Calculated properties

## Ge(100)-p(2×2) + 4.7 Br/nm², adsorbed on the bare buckled-dimer surface, surface area of 1.28 nm² per cell
r2SCAN+rVV10 results
remark: from a provisional projection
mean Br-Ge ICOHP for added Br bonded to 1 Ge: -5.83 eV
mean Br-Ge bond order (ICOBI) for added Br bonded to 1 Ge: 0.93